DFT results

We ran DFT (r2SCAN) on an interstitial Ge atom in hydrogenated amorphous carbon (a-C:H) containing 36 at.% H (defect charge 0, energetically preferred site of each cell, arithmetic mean over cells) (remark: this method missed its lab check; the glass is a bond-switching model) and found that its shortest Ge–X distance (X = any atom) is 1.81 Å.

We ran DFT (r2SCAN) on an extra Ge atom in amorphous SiOₓ with x = 1.5 (charge +2, mean over cells' lowest sites) (remark: this method missed its lab check; the glass is a bond-switching model) and found that its shortest Ge–X distance (X = any atom) is 2.08 Å.